The reaction HfCp(NMe2)3 → Hf(C5H5)(NMe2)2* + NMe2* (HfCp(NMe2)3 = (cyclopentadienyl)tris(dimethylamido)hafnium) at a full inhibitor layer of 3-hexyne (bound by hexyne → C6H9* + ½ H2; 2.7 per nm²) on clean copper (111) surface (slab cell with a surface area of 1.48 nm²) was studied in r2SCAN+rVV10 (remark: not checked against measurements; from a constrained structure, not a true saddle), where its ETS relative to the separated reactants equals 2.24 eV, its activation energy Ea referenced to the adsorbed state equals 3.09 eV and its ΔETS, inhibited minus uninhibited surface, each at its best site equals 3.01 eV.
The reaction O-SiHCl2* + NH2 → O-SiCl2* + NH3 (hydrogen abstraction by a radical; following O-H* + SiHCl3 → O-SiHCl2* + HCl; the grafted Si is bonded to one O of the surface) on (101)-oriented alpha-cristobalite SiO2 with a silanol number of 4.9 OH/nm2 (all single silanols) (lateral cell size 1.63 nm²) was studied in RPBE//r2SCAN+rVV10 (remark: not checked against measurements; no other adsorption site was searched), where its E_ads before reaction (negative = bound) equals 0.00 eV.
Within harmonic transition-state theory on r2SCAN+rVV10//rev-vdW-DF2, the step in which adsorbed HCOOH and adsorbed F react to give adsorbed HCOO and adsorbed HF on Ir(111) (remark: the same calculation in rev-vdW-DF2 missed its lab check on barriers; a lower minimum lies just before the saddle) is found to have a lg(kf/s⁻¹) at 200 °C, site-normalised, unit coverages of 13.0, a lg(kf/s⁻¹) at 300 °C, site-normalised, unit coverages of 13.1 and a lg(kf/s⁻¹) at 400 °C, site-normalised, unit coverages of 13.1.
Within PBEsol, Cl_C in a stack of (001)-oriented m-HfO2 between (001)-oriented Ti3AlC electrodes (at a depth of 0.8 Å into the electrode from interface 1, bonded to 6 Ti, 7.5×10¹³ cm⁻²) (remark: one site in one model; the defect moves or rebonds away from this site; unstable Bader basins) is found to have a Bader effective charge of the Cl atom (negative = electrons gained) of -1.19 e.
the dissociation of gaseous RhCl(CO)2⁻ into RhCl(CO)⁻ and CO was studied in ωB97M-V//ωB97X-D3(BJ) (remark: not checked against measurements), where its fragmentation energy at 0 K equals 1.09 eV.
MoBr2_ads → MoBr_ads + Br_ads on silicon-terminated tetragonal MoSi2(112) was studied in optB88-vdW//rev-vdW-DF2 (remark: this method puts whole depositions too far uphill), where its surface reaction energy ΔE, each adsorbate in its own cell equals -0.09 eV.
Within rev-vdW-DF2//r2SCAN+rVV10, TaCl5 on clean Si(100)-p(2×2) with buckled dimers (coverage 0.85 per nm², reacted: split into TaCl4 (on Si) and Cl (on Si), 1 Ta-Cl bond opened) (remark: the same calculation in r2SCAN+rVV10 missed its lab check; other products may be lower) is found to have an energy of reactive adsorption from the gas phase, negative for exothermic adsorption of -2.23 eV.
Within PBEsol + SOC + Landauer transport, the bcc Ta(110) / Si-terminated fluorite CoSi2(111) junction (bottom-to-top order, 8:5 surface-cell match, maximum strain 0.8%, 25° twist between close-packed rows of successive crystals) (remark: the same calculation in r2SCAN missed its lab check on sharp joins of pure metals; an idealized interface) is found to have a RA of 1.36 fΩ m², a 1 − T̄ for electrons incident from the lower Ta (T̄ = mean transmission probability) of 74.3 %, a mean R for electrons entering the interface from the upper CoSi2 of 46.6 % and a ballistic Landauer conductance per unit area of 0.4457 ×10¹⁵ S/m².
Within HSE06 on r2SCAN+rVV10 geometries, perovskite SrTiO3 with 2 La for Sr and 2 Ga for Ti in 8 formula units (one quasi-random cell, stress-free) (remark: not checked against measurements) is found to have an energy measured from the phase-separated perovskites 0.75 SrTiO3 + 0.25 LaGaO3 of 13.1 meV per formula unit.
Within harmonic transition-state theory on RPBE//rev-vdW-DF2, CH3CC* → CH3C* + C* on Si-terminated Mo3Si(110) is found to have a lg(k_fwd/s⁻¹) at 200 °C of -3.0, a lg(k_fwd/s⁻¹) at 300 °C of -0.1, a lg(k_fwd/s⁻¹) at 400 °C of 1.9 and a log10 of the backward rate constant in site⁻¹ s⁻¹ at 300 °C and unit coverages of 7.4.
Within r2SCAN+rVV10, single calcium adatom on suspended monolayer MoTe2 (1H polytype) without defects (as-landed position, N_sheet = 63 with PBC) is found to have an ε_HOMO relative to E_vac on the atom's side of -3.65 eV and a LUMO energy referenced to vacuum at the atom-bearing face of -3.40 eV.
Within r2SCAN, a Ga atom (neighbours O at 1.82, 1.83, 1.85 and 1.94 Å; nearest metal Zn at 2.99 Å; 3.6 Å from the defect) at interstitial H (charge +1; as a hydroxyl; nearest metals Zn at 2.6 Å, Zn at 2.7 Å, Zn at 2.8 Å, Zn at 3.0 Å and Zn at 3.0 Å) in amorphous Ga-Zn mixed oxide with a molar Ga-to-Zn ratio of 1:5 (remark: such values missed their lab check; a learned potential made the glass; includes a lasting rearrangement of the glass) is found to have a NQCC C_Q for Ga-71 of 16.0 MHz and an asymmetry parameter η of the electric field gradient tensor of 0.72.
Within binary-encounter-Bethe (BEB) theory on Hartree-Fock orbitals with an ωB97M-V threshold, gaseous TaF5 (name: tantalum pentafluoride) (remark: not checked against measurements; Hartree-Fock's electronic state may differ from DFT's) is found to have a maximum total electron-impact ionization cross section of 7.78 Å² and an electron energy at the ionization cross section maximum of 127 eV.
An N atom (in C8H24N4Ta; bonded to 2 C and Ta; accepting an H bond from N; one of 4 alike) of the adsorbed product of the step N-H* + Ta(NMe2)5 → N-Ta(NMe2)4* + HNMe2 on β-Si3N4(0001) with 6.0 NH2 and 6.0 NH per nm² (coverage 0.67 per nm²) was studied in PBEsol ΔSCF on r2SCAN+rVV10 geometries (remark: not checked against measurements; the product may have lower forms), where its core-level N 1s binding-energy shift (relative to N bonded to 2 C and Ta in gaseous Ta(NMe2)5, the mean over its unlike such atoms) equals -1.23 eV.
CH3-covered W(110) (lateral cell area: 1.14 nm²) was studied in rev-vdW-DF2 (remark: at best metastable in rev-vdW-DF2; a forced packing, past saturation), where its average binding energy per adsorbate at 14.1 per nm², with negative meaning bound equals -1.31 eV.
Within harmonic transition-state theory on optB88-vdW//rev-vdW-DF2, the reaction cyclo[CH2CH2CH2CH2CH2]* → cyclo[CH2CH2CH2CH2CH]* + H* on Si-terminated ZrSi2(021) (axes c < a < b) (remark: the same calculation in rev-vdW-DF2 missed its lab check on barriers; the barrier may be too low, as DFT didn't follow the whole path) is found to have a lg(k_fwd/s⁻¹) at 200 °C of 0.0, a lg(k_fwd/s⁻¹) at 300 °C of 2.0, a lg(k_fwd/s⁻¹) at 400 °C of 3.4, a log10 of the backward rate constant in site⁻¹ s⁻¹ at 300 °C and unit coverages of -3.8 and a reactive sticking coefficient at 300 °C (log10) of -9.7.
(CH3)3CNH2(a) → (CH3)3CNH(a) + H(a) on the Si-terminated (10-12) face of TaSi2 was studied in rev-vdW-DF2 (remark: this method missed its lab check), where its forward activation barrier from the adsorbed reactant equals 0.96 eV and its TS energy vs. gas-phase reactant equals -0.20 eV.
lutetium rhenium carbide (Lu2ReC2) (space group Pnma) (structure optimized with r2SCAN, axes chosen so that c > a > b) was studied in HSE06 + Boltzmann transport with a constant mean free path (remark: not checked against measurements), where its transverse orbital magnetoresistance Δρ/ρ at Bλ = 100 T nm (averaged over three axes) equals 1.2 %, its transverse orbital magnetoresistance Δρ/ρ at Bλ = 1000 T nm (averaged over three axes) equals 34 %, its longitudinal Lorentz-force magnetoresistance Δρ/ρ0 (three-axis mean, B × mean free path = 100 T nm) equals 0.52 % and its longitudinal Lorentz-force magnetoresistance Δρ/ρ0 (three-axis mean, B × mean free path = 1000 T nm) equals 15 %.
Within r2SCAN, wurtzite ZnO with Mg on 50% of the cation sites ((0001) film at 0% biaxial strain, one quasi-random Zn24Mg24O48 cell, uniform polarization reversal through the layered hexagonal structure) (remark: not checked against measurements) is found to have a switching barrier Eb of 177.3 meV per formula unit and a total energy change on polarization reversal with the dopant configuration frozen of 0.0 meV per formula unit.
An O atom (bonded to 4 In; 3.49 Å from the defect) at interstitial H (charge -1; as H on metal; nearest metals In at 1.9 Å, In at 2.0 Å, Ga at 2.8 Å, Ga at 3.2 Å and In at 3.4 Å) in amorphous In-Ga mixed oxide with a molar In-to-Ga ratio of 3:1 was studied in HSE06 on r2SCAN geometries (remark: such values missed their lab check; a learned potential made the glass; usually not the lowest form at this charge), where its nuclear quadrupole coupling constant C_Q of ¹⁷O equals 1.97 MHz.
the Mo(110) surface carrying 14.3 adsorbed hydrogen atoms per nm², with no termination before adsorption (A = 0.84 nm² per surface cell) was studied in r2SCAN+rVV10, where its Q_Bader (mean) of added H bound to 3 Mo equals -0.47 e and its mean H-Mo bond length for added H bonded to 3 Mo equals 1.976 Å.
CH3CN on the Ni/Si-terminated (111) surface of NiSi was studied in detailed balance with unit sticking on rev-vdW-DF2 (remark: this method missed its lab check on binding energies), where its log₁₀ of the desorption rate coefficient in s⁻¹ at 200 °C equals -1.7, its log₁₀ of the desorption rate coefficient in s⁻¹ at 300 °C equals 1.7 and its log₁₀ of the desorption rate coefficient in s⁻¹ at 400 °C equals 4.1.
Within RPBE//rev-vdW-DF2, OH on the Al/Sc-terminated (111) surface of Al3Sc (remark: the same calculation in rev-vdW-DF2 missed its lab check) is found to have a reaction energy of formation from gaseous H2O and gaseous H2 of -1.02 eV.
Within harmonic transition-state theory on r2SCAN+rVV10//rev-vdW-DF2, SiHOH(a) → SiOH(a) + H(a) on the Si-terminated (110) face of Mo5Si3 (remark: the same calculation in rev-vdW-DF2 missed its lab check on barriers; the barrier may be too low, as DFT didn't follow the whole path) is found to have a lg(k_fwd/s⁻¹) at 200 °C of 9.1, a lg(k_fwd/s⁻¹) at 300 °C of 9.7, a lg(k_fwd/s⁻¹) at 400 °C of 10.2 and a log10 of the backward rate constant in site⁻¹ s⁻¹ at 300 °C and unit coverages of 6.6.